Simulation summary

| Formula | System | Method | Remark | Result |
|---|---|---|---|---|
| reaction Co(tmeda)Cl2* + H* → Co(tmeda)Cl* + HCl* on Si-terminated CoSi2(111) | tmeda: tetramethylethylenediamine | r²SCAN+rVV10//rev-vdW-DF2 | this method puts whole depositions too far uphill | reaction energy for separately adsorbed reactants and products 1.27 eV |
| O-transfer step from adsorbed IrO3 to the Ir(100) surface, IrO3* → IrO2* + O* | - | rev-vdW-DF2 | this method puts whole depositions too far uphill | reaction energy for separately adsorbed reactants and products -1.06 eV |
| the reaction CH* → C* + H* on Sc/Si-terminated ScSi(010) (axes c < a < b) | - | r²SCAN+rVV10//rev-vdW-DF2 | not checked against measurements | reaction energy for separately adsorbed reactants and products 0.59 eV |
| amorphous-phase As2Se3 | reaction As-Se + HF → As-F + H-Se of one molecule with one As-Se bond, attack on the As of an AsSe3 unit at one 2.49 Å bond chosen for a low saddle point, leaving Se shared by 2 As with a bridging angle of 90° | r²SCAN+rVV10 | this method missed its lab check on reaction energies; a learned potential made the glass | reaction energy ΔE referenced to the isolated molecule and the bare glass, negative if favorable 0.31 eV |
| cleavage of N2H4* to 2 NH2* on Rh(111) at 1.9 EtCp nm⁻² precoverage | slab cell with a surface area of 1.57 nm² | rev-vdW-DF2 | not checked against measurements | reaction energy for separately adsorbed reactants and products -1.25 eV |
| Si0.5Ge0.5(100)-(2×1) with its dimer atoms each bearing one H | etch step H(g) → H (on its neighbour Si), with the surface's Ge-Si parted (the first reaction of H• near the Ge-Si back bond of (*Si)2GeH2; once the site has reacted with 1 H2), near the site: one Si atom starts bonded to Si at 2.36, Ge at 2.38, Ge at 2.39, Ge at 2.40 Å, 1.22 nm² cell | RPBE//r²SCAN+rVV10 | not checked against measurements; one random arrangement of the alloy | reaction energy from the separated reactants to the product -0.96 eV |
| Si(100)-2×1 with the dangling bond of every dimer atom saturated by one F | etch step (*Si)2(*SiF)SnF + F2(g) → (*Si)(*SiF)SnF2 + *SiF (F2 breaking the Sn-Si back bond; Sn in place of the reacting Si atom), A_cell = 1.18 nm² | HSE06-D3(BJ)//r²SCAN+rVV10 | not checked against measurements | reaction energy from separated reactants to product -6.10 eV |
| hydroxylated α-Al2O3(0001), with 15.3 bridging OH per nm² | reaction O-H* + O-Ta(NtBu)(NEt2)2* → (O)2Ta(NtBu)(NEt2)* + HNEt2 (later ligand exchange; following O-H* + Ta(NtBu)(NEt2)3 → O-Ta(NtBu)(NEt2)2* + HNEt2; the grafted Ta is bonded to one O and two OH of the surface), 1.37 nm² cell | HSE06-D3(BJ)//r²SCAN+rVV10 | not checked against measurements | reaction energy ΔE with the products at infinite separation 1.79 eV; ΔEr (to separated products, best site found) 0.15 eV; E_adsorbed products − E_reactants, before desorption 0.02 eV; desorption energy E_des of the gaseous product 1.77 eV |
| otherwise H-passivated Ge(001)-2×1 surface | reaction C3H7* → H* + C3H6(g) (β-hydride elimination; the group's β H atom goes to the Ge atom that bore the alkyl) at the two atoms of one dimer (Ge-C3H7 and Ge-H), in-plane supercell area 2.56 nm² | HSE06-D3(BJ)//r²SCAN+rVV10 with a ωB97M-V cluster correction | not checked against measurements | reaction energy with products at infinite separation 1.48 eV; energy change of reaction up to the adsorbed products 1.18 eV; E_des of the gaseous product 0.30 eV |
| reaction HfCp(NH)Cl2* → HfCpCl2* + NH* on Hf/N-terminated HfN(100) | - | r²SCAN+rVV10//rev-vdW-DF2 | this method puts whole depositions too far uphill | reaction energy for separately adsorbed reactants and products 1.37 eV |
| HCN* → CN* + H* on Al-precovered Al/Ir-terminated IrAl(110) (15.6 Al/nm²) | slab cell with a surface area of 1.02 nm² | rev-vdW-DF2 | not checked against measurements; the surface itself rearranges | reaction energy for separately adsorbed reactants and products 0.90 eV |
| reaction Ni(Me-amd)2* → Ni(Me-amd)* + Me-amd* on Al-terminated Ni2Al3(10-11) | Me-amd: N,N'-dimethylacetamidinate | rev-vdW-DF2 | this method puts whole depositions too far uphill | reaction energy for separately adsorbed reactants and products -1.15 eV |
| dissociation of adsorbed SiF2I into adsorbed SiFI and F on Mo/Si-terminated tetragonal MoSi2(110) | - | optB88-vdW//rev-vdW-DF2 | not checked against measurements | reaction energy for separately adsorbed reactants and products 0.87 eV |
| reaction Al(iPr-amd)(CH3)2* → Al(iPr-amd)(CH3)* + CH3* on Al/Cu-terminated θ-CuAl2(101) | iPr-amd: N,N'-diisopropylacetamidinate | r²SCAN+rVV10//rev-vdW-DF2 | this method puts whole depositions too far uphill | reaction energy for separately adsorbed reactants and products -0.75 eV |
| cleavage of fluorine from surface-bound Al(CH3)2F, with Al(CH3)2 and F both staying adsorbed, on NiAl(100) terminated by aluminum | - | RPBE//rev-vdW-DF2 | this method puts whole depositions too far uphill | reaction energy for separately adsorbed reactants and products -0.21 eV |
| Ni(tmeda)Cl2* + Si* → Ni(tmeda)Cl* + SiCl* on the Ni(111) surface | tmeda: tetramethylethylenediamine | r²SCAN+rVV10//rev-vdW-DF2 | this method puts whole depositions too far uphill | reaction energy for separately adsorbed reactants and products -0.93 eV |
| dissociation of adsorbed HCHO into adsorbed HCO and H on the Si/Ti-terminated Ti5Si3(0001) surface | - | r²SCAN+rVV10//rev-vdW-DF2 | not checked against measurements; run without spin, with rev-vdW-DF2's change with spin added; the program warned about an electronic state | reaction energy for separately adsorbed reactants and products -1.24 eV |
| low-quartz SiO2 (0001) surface capped with F at 9.7 atoms per nm² | etch step (*O)SiF3 + CHF3(g) → *OCHF2 + SiF4(g) (CHF3 breaking the last Si-O back bond; once the site has reacted with 1 HF), A_cell = 1.44 nm² | r²SCAN+rVV10 | not checked against measurements | net energy change from isolated reactants to isolated products 0.07 eV |
| the reaction Al(CH3CH(CH2)CH3)(Me-amd)* → Al(CH3CH(CH2)CH3)* + Me-amd* on Al/Cu-terminated η2-CuAl(001) (axes b < c < a) | Me-amd: N,N'-dimethylacetamidinate | rev-vdW-DF2 | this method puts whole depositions too far uphill | reaction energy for separately adsorbed reactants and products 0.47 eV |
| otherwise hydrogen-covered (0001) face of 4H-SiC with bilayer steps | reaction CH3* + H* → CH2* + H2(g) (elimination from an adsorbed fragment; the group's H leaves with the other site's H) at two neighbouring atoms of a step's edge (C-CH3 and C-H), in-plane supercell area 2.62 nm² | HSE06-D3(BJ)//r²SCAN+rVV10 | not checked against measurements | reaction energy with products at infinite separation 4.13 eV; energy change of reaction up to the adsorbed products 4.02 eV; E_des of the gaseous product 0.10 eV |
| amorphous SiBCN containing 8 atomic percent hydrogen (modeled as Si28B24N54C8H10) | reaction B-C + CH3OH → B-OCH3 + H-C of one molecule with one B-C bond, attack on B bonded to 2 N and 1 C, at one 1.53 Å bond chosen for a low-energy TS, the leaving C linked to 2 B and 2 Si with angles of 86°, 113° and 129° to that bond | r²SCAN on r²SCAN+rVV10 geometries | the same calculation in r2SCAN+rVV10 missed its lab check on reaction energies; the glass is a bond-switching model; this glass's gap and easiest reactions may be those of defects | reaction energy ΔE referenced to the isolated molecule and the bare glass, negative if favorable -0.03 eV |
| cleavage of iodine from surface-bound SiBr2I, with SiBr2 and I both staying adsorbed, on Mo5Si3(110) terminated by silicon | - | rev-vdW-DF2 | not checked against measurements | reaction energy for separately adsorbed reactants and products -1.03 eV |
| COOH* → CO2* + H* on Si-terminated ZrSi2(021) (c < a < b) | - | r²SCAN+rVV10//rev-vdW-DF2 | not checked against measurements | reaction energy for separately adsorbed reactants and products -0.20 eV |
| reaction HF* → F* + H* on Al-terminated D023-ZrAl3(110) | - | RPBE//rev-vdW-DF2 | not checked against measurements | reaction energy for separately adsorbed reactants and products -1.72 eV |